Calculated properties

formula  symmetry  system  theory  remark  result
gaseous NiCl2(tmeda)  -  name: dichloro(tetramethylethylenediamine)nickel  ωB97M-V//ωB97X-D3(BJ)  -  spin multiplicity of the ground state 3
antipolar Pbca ZrO2 (001) slab in vacuum (6 cation layers)  -  indexed on a 10.1 × 5.3 × 5.1 Å cell, bare, doped with 1 Ti for Zr per 53 Å² cell, dopants in the second cation layer  r2SCAN on r2SCAN+rVV10 geometries  the same calculation in r2SCAN+rVV10 missed its lab check; includes a lasting rearrangement of the host  segregation energy, E(Ti at this site) − E(Ti at film center) -0.249 eV per Ti
a-Ga-Zn-O (cation ratio Ga:Zn = 1:1)  -  O atom (bonded to 1 Ga and 2 Zn; 3.85 Å from the defect) at interstitial H (charge +1; as a hydroxyl; nearest metals Ga at 2.4 Å, Zn at 2.6 Å, Ga at 3.2 Å, Zn at 3.4 Å and Zn at 3.6 Å)  DFT (r2SCAN)  such values missed their lab check; a learned potential made the glass; includes a lasting rearrangement of the glass  oxygen-17 quadrupolar coupling C_Q 4.86 MHz; asymmetry parameter of the nuclear quadrupole interaction 0.34
splitting of adsorbed SiCl into chlorine and silicon adatoms on the CoSi2(110) face with a mixed cobalt and silicon termination  -  -  optB88-vdW//rev-vdW-DF2  not checked against measurements  reaction energy at infinite separation of the adsorbed species 0.31 eV
a-In-Zn-O (cation ratio In:Zn = 1:3)  -  Zn atom (bonded to 4 O; 3.88 Å from the defect) at an O vacancy holding one H (charge +1; as H on metal; the missing O was bonded to 3 In and 1 Zn; nearest metals In at 2.0 Å, In at 2.3 Å, Zn at 2.6 Å, In at 2.7 Å and In at 3.6 Å)  HSE06 on r2SCAN geometries  such values missed their lab check; a learned potential made the glass; the sign means little, as η is near 1  ⁶⁷Zn C_Q 23.3 MHz
bcc W Σ3 (112)[1-10] symmetric tilt grain boundary containing Ge solute  -  one solute atom per 0.74 nm²  DFT-PBEsol  the same calculation in r2SCAN missed its lab check  E_seg at the most favorable segregation site, relative to a substitutional site in bulk W (negative if bound) -0.42 eV
H-saturated Si0.5Ge0.5(100)-(2×1) with one H per dimerized surface atom  -  band of the bend of SiH bonded to three Ge (2 modes per cell) at the reacting site before the step Si-H* + Hf(NEtMe)4 → Si-Hf(NEtMe)3* + HNEtMe, 1.2 nm² cell  rev-vdW-DF2  not checked against measurements; one random arrangement of the alloy  surface-normal component of the infrared intensity per cell 0.2 km/mol
a-In-Ga-O (cation ratio In:Ga = 1:5)  -  Ga atom (bonded to 4 O; 2.44 Å from the defect) at interstitial H (charge -1; as H on metal; nearest metals Ga at 1.6 Å, Ga at 2.3 Å, Ga at 2.4 Å, Ga at 2.8 Å and Ga at 3.0 Å)  HSE06 on r2SCAN geometries  such values missed their lab check; a learned potential made the glass; usually not the lowest form at this charge  nuclear quadrupole coupling constant C_Q of ⁷¹Ga -17.2 MHz
In2O3 with an amorphous structure  -  In atom (neighbours O at 2.07, 2.12, 2.16, 2.27, 2.27 and 2.30 Å; nearest metal In at 3.09 Å; 2.69 Å from the defect) at interstitial H (charge +1; as a hydroxyl; nearest metals In at 2.4 Å, In at 2.4 Å, In at 2.5 Å, In at 2.7 Å and In at 3.5 Å)  DFT (r2SCAN)  not checked against measurements; a learned potential made the glass; the structure isn't a minimum in HSE06; without the cell's charged background, about 0.2 eV higher per unit of positive charge; with the core hole its sign may differ  initial-state In 1s binding energy relative to the average for indium in the defect-free film 0.09 eV; initial-state In 1s core-level binding energy shift relative to the same atom in the defect-free structure 0.31 eV
Zn2SnO4 (P4122) with 12.5% of the Sn sites occupied by Sb (1.5×10²¹ cm⁻³)  -  periodic array of neutral dopants, at the undoped r2SCAN lattice, no spin-orbit coupling  TASK on r2SCAN geometries  the same calculation in HSE06 missed its lab check  calculated Δ(E_C − E_V) on doping for the host-like band edges -0.157 eV
short-circuited CoSi2(001)/Hf0.5Zr0.5O2(001)/CoSi2(001) capacitor with a ferroelectric Pca2_1 film and Si-terminated electrodes  -  8 cation planes thick, ordered alloy, fluorite-type CoSi2 strained to fit the film, abrupt single-domain model, polarization counted from cubic fluorite, with 1/2 O removed and 1/2 N added for each outermost cation at its top interface, polarized toward the top interface  LDA on r2SCAN+rVV10 geometries  the same calculation in HSE06 missed its lab check; the electrode is strained by up to 5.1%  electron barrier Φ_e at the interface with negative bound polarization charge 1.26 eV; n-type SBH (polarization into the interface) 1.70 eV; hole barrier height for polarization directed away from the interface 2.71 eV; p-type Schottky barrier with polarisation pointing towards the interface 2.26 eV
clean (110) surface of GaAs strained in-plane by +1.5%  -  reaction Ga(CH3)3(g) → Ga(CH3)2* + CH3* (dissociative adsorption; Ga(CH3)2 goes to the As atom and CH3 to the Ga atom) at two bonded surface atoms (bare Ga and bare As), 1.39 nm² cell  r2SCAN+rVV10  not checked against measurements  precursor-state adsorption energy before reaction (negative = bound) -0.98 eV; reaction energy ΔE, separated reactants → product -1.44 eV
monoclinic IGZO  P2/m, monoclinic  pair made of fluorine replacing oxygen and tungsten replacing indium, with its cations ordered, on the In site with 6 O neighbours at a mean 2.19 Å and the O site with 1 Ga + 3 In neighbours at a mean 2.15 Å, net spin 1 μB at charge +3 and 2 μB at charge +2  DD-r2SCAN  the pair isn't bound at some charges; such values missed their lab check  0 K emission peak width (FWHM) for capture of a VBM hole by the +2 charge state 0.41 eV
reactant adduct in the vapor-phase ligand-exchange step TiH2F2 + BH3 → TiH3F + BH2F  -  singlet  PW6B95-D3(BJ)//ωB97X-D3(BJ)  not checked against measurements  relative enthalpy ΔH at 298 K (isolated reactants taken as zero) -215.1 kJ mol⁻¹
otherwise H-covered Si(001)-2×1  -  reaction Ga(CH3)2* + H* → GaCH3* + CH4(g) (elimination from an adsorbed fragment; the group's CH3 leaves with the other site's H, and its Ga atom bonds to that site) at the two atoms of one dimer (Si-Ga(CH3)2 and Si-H), 2.36 nm² cell  HSE06-D3(BJ)//r2SCAN+rVV10 with a CCSD(T) cluster correction  not checked against measurements  energy of reaction including desorption of the gaseous product 1.06 eV; reaction energy excluding product desorption 0.89 eV; gaseous product desorption energy 0.17 eV
Li in place of Al at the 180° domain wall on (10-10) in wurtzite AlN  -  the zigzag inversion boundary IDB*, charge -2, one defect per 185 Å² of wall, wall moving held flat  r2SCAN on r2SCAN+rVV10 geometries  not checked against measurements; uncorrected for its images' field, which can attract the wall  E_a for the wall step through the defect, easier direction 4.718 eV; energy barrier for the DW to step through the point defect, hard direction of motion 5.174 eV; highest overall energy barrier for domain-wall motion past the defect in the easier direction 6.275 eV; overall barrier to wall passage through the defect, higher-barrier direction 6.276 eV
2H-WSe2:Cl (P63/mmc, [Cl] = 5.0×10²⁰ cm⁻³, 1.56% of Se sites)  -  bulk layered crystal, periodic array of neutral dopants, at the undoped r2SCAN+rVV10 lattice, no spin-orbit coupling  TASK on r2SCAN+rVV10 geometries  the same calculation in HSE06 missed its lab check; its carriers are neither clearly free nor bound  calculated Δ(E_C − E_V) on doping for the host-like band edges -0.032 eV
α-cristobalite SiO2(101) with 4.9 single silanols per nm²  -  band of the O-H stretch of OH bonded to Hf and Si (one mode per cell) at the reacting site after the step Hf-O-H* + SiMe3(NMe2) → Hf-O-SiMe3* + HNMe2 (earlier: HfCl4 binds at O-H and loses Cl as HCl, then H2O replaces the grafted group's Cl with OH, releasing HCl (three times)), 1.6 nm² cell  DFT-PBEsol  another conformer than in r2SCAN+rVV10; the product may have lower forms  average length of the bonds undergoing the stretching vibration 0.982 Å
distorted cubic TaN(100) without adsorbates  -  surface Ta atom (bonded to 5 N, and to Cl and Mo of the adsorbate; 0.5 Å below the adsorbate-free surface's top heavy atom; one of 2 alike) beside reacted MoOCl4 (split into Cl4Mo (on N and Ta) and O (on Ta)), coverage 0.65 per nm²  r2SCAN on r2SCAN+rVV10 geometries  the thin slab distorts; the surface is metastable, as it has a lower form; other products may be lower  ground-state q_Bader(Ta) 1.92 e; Bader charge on core-ionised Ta, counting the hole's positive charge 1.43 e; peak-to-peak variation of the initial-state tantalum 4f7/2 shift among like atoms 0.07 eV
rupture of the Sc–O linkage of Sc(OH)2(H2O)–OSi(OH)3 (a molecular model of scandium silicate) on reaction with HF in water  -  3 further explicit waters, etchant at 1 mol/L, a path on which the metal first binds the new group  ωB97M-V/SMD//B3LYP-D4  this method missed its lab check; includes the metal's uptake of water; the metal may hold too few waters; forms with a further bridge, which can be much lower, were left out  E_el(reactant complex) − E_el(separated reactants) -152.9 kJ mol⁻¹; electronic energy of the first transition state (Sc-F bond formation) relative to the separated reactants -125.7 kJ mol⁻¹; ΔE_elec (separated reactants → INT, bond intact, new metal-bound group other than H2O) -179.0 kJ mol⁻¹; second-step (Sc–O bond scission) transition-state electronic energy relative to the reactants at infinite separation -125.0 kJ mol⁻¹; product complex (PC) electronic energy relative to infinitely separated reactants -152.3 kJ mol⁻¹
hydroxylated wurtzite ZnO(0001), with 5.6 bridging OH per nm²  -  O atom (bonded to H and C, and to Zn of the surface; donating an H bond to O) of intact adsorbed HCOOH, coverage 0.92 per nm²  r2SCAN ΔSCF on r2SCAN+rVV10 geometries  the slab has an unscreened polarization field; the slab's own field lowers the top's lines by roughly 0.2 eV against the substrate's; at best metastable, as a reacted form is lower; a bond of the surface opens  O 1s core ionization energy (relative to the vacuum level of the surface with no adsorbate, calibrated using one experimental peak) 535.82 eV; O 1s core-level shift with respect to the substrate line 2.54 eV; O 1s CLS in the initial-state approximation, relative to the substrate peak 1.26 eV
monoclinic hafnium oxide  P2_1/c, monoclinic  pair made of calcium replacing hafnium and niobium replacing hafnium, charge -2, spin 1/2, about C1 symmetry, nucleus: Ca with 7 O at 2.21 to 2.41 Å, part of the defect, 3.26 Å from the atom with the most spin  hybrid DFT (HSE06)  the isotropic part lacks core polarization  isotropic ⁴³Ca hyperfine coupling a -0.51 MHz; anisotropic ⁴³Ca hyperfine constant b (A∥ = a + 2b) -0.15 MHz
tetragonal zirconium silicate  I4_1/amd, tetragonal  Au_i migration, path: the lowest for long-range travel along one line, charge +1  DFT (r2SCAN)  not checked against measurements  E_m(ΔV/V_0 = -1.5%, hydrostatic strain) 0.184 eV; E_m(ΔV/V_0 = +1.5%, hydrostatic strain) 0.184 eV; activation energy for migration under -2% biaxial strain in the (001) plane 0.207 eV; activation energy for migration under +2% biaxial strain in the (001) plane 0.137 eV; minimum hopping barrier among orientations at ε = -1% under uniaxial stress σ ∥ [100] 0.220 eV; minimum hopping barrier among orientations at ε = +1% under uniaxial stress σ ∥ [100] 0.205 eV
quartz-type germanium dioxide  -  pair made of nitrogen replacing oxygen and nitrogen replacing oxygen, charge -1, spin 1/2, about C1 symmetry, nucleus: O with 2 Ge at 1.72 to 1.79 Å, 5.78 Å from the atom with the most spin  hybrid DFT (HSE06)  this charge is never the stable one  p-projected spin magnetization within the atom's PAW sphere 0.004 electrons